Task: estimate the r²SCAN result for BaPt₅Ge₂ (#62).
Answer: calculated band gap 0.0 eV

Task: estimate the r²SCAN result for Ti3SnN (Pm-3m).
Answer: magnetic moment 0.6 μB/atom

Task: estimate the Boltzmann transport at a constant relaxation time (r²SCAN's bands fitted to HSE06's, with spin-orbit coupling) result for CaMgZnAs₂ (#156) (temperature: 900, bands: hse06, doping: 20).
Answer: Seebeck coefficient with 10²⁰ electrons per cm³ at 900 K from the bands alone -276 μV/K, conductivity mass with 10²⁰ electrons per cm³ at 900 K 0.34 mₑ, complexity factor with 10²⁰ electrons per cm³ at 900 K 7.4, peak power factor with electrons at 900 K for 10 fs 94.4 μW/(cm K²), peak power factor with electrons at 900 K for 10 fs along the best axis 131.6 μW/(cm K²) and ratio of the best axis's peak power factor with electrons at 900 K to the worst axis's at that doping 6.6

Task: estimate the r²SCAN+U result for Cr₈O₂₁ (#2).
Answer: largest atomic moment 2.27 μB, magnetisation 0.00 T and lead of parallel spins over the best other order -15 meV per magnetic atom

Q: What does r²SCAN give for the (100) surface of NbW4 (C2/m)?
A: The work function is 3.9 eV.

Q: What does r²SCAN give for Ca₄PdO₆ (#167)?
A: The density is 4.33 g/cm³, the energy above competing phases is -2 meV/atom and the cohesive energy is 5.22 eV/atom.

Q: What does HSE06 give for Ba₂V₃O₉ (#4)?
A: The free path beyond which half of the heat is carried at 300 K by the Boltzmann equation in HSE06 is 4.4 nm and the share of the heat-carrying phonons' scattering that is by four-phonon collisions at 300 K by the Boltzmann equation in HSE06 is 19.3 %.

Q: What does optB86b-vdW give for SrMg₂N₂ (#164)?
A: The density is 3.79 g/cm³ and the energy above competing phases is -44 meV/atom.